Computed values

Within HISS, intermetallic HfPdCu [I4mm] is found to have a mean atomic volume of 16.0 Å³ per atom. intermetallic SrCoCdGa2 [P4/mmm] was studied in PBEsol, where its mean atomic volume equals 20.8 Å³ per atom. Within MACE-MPA-0 (machine-learned potential), Zr2Rh4NiIr [Cmmm] is found to have a mean atomic volume of 15.4 Å³ per atom. Within r2SCAN, Cs2AgRhCl6 (cesium silver rhodium chloride) [Fm-3m] is found to have a mean atomic volume of 26.4 Å³ per atom. KCaSbBr2Cl4 [C2] was studied in r2SCAN+rVV10, where its mean atomic volume equals 32.1 Å³ per atom. Within MACE-MPA-0 (machine-learned potential), inverse perovskite La3InO is found to have a mean atomic volume of 26.0 Å³ per atom. Within HSE06, intermetallic Sr2RuCuZn6 [C2/m] (+2% (001) biaxial strain) is found to have a mean atomic volume of 21.6 Å³ per atom. intermetallic YNiAu4 [F-43m] was studied in r2SCAN, where its mean atomic volume equals 18.8 Å³ per atom. Within HSE06+D3(BJ), In3BN2Sb2 [Pm] is found to have a mean atomic volume of 19.6 Å³ per atom. intermetallic FeCoPdNi [P2/m] was studied in SevenNet-l3i5 (machine-learned potential), where its mean atomic volume equals 12.3 Å³ per atom. Within HSE06, Pb4Po3Te [Pm-3m] is found to have a mean atomic volume of 36.2 Å³ per atom. Within PBEsol, PbCrF6 (lead chromium fluoride) [Fm-3m] is found to have a mean atomic volume of 19.2 Å³ per atom. Within r2SCAN+D3(BJ), C3S2 (tricarbon disulfide) [Cmce] is found to have a mean atomic volume of 20.7 Å³ per atom. Within rev-vdW-DF2, CrP2Se6 [R3] (-3% (0001) biaxial strain) is found to have a mean atomic volume of 23.0 Å³ per atom. MgHg2ZnSe4 (magnesium mercury zinc selenide) [R3m] was studied in PBEsol, where its mean atomic volume equals 26.6 Å³ per atom. Within PBEsol, Lu4CS3 [Cmmm] is found to have a mean atomic volume of 17.9 Å³ per atom.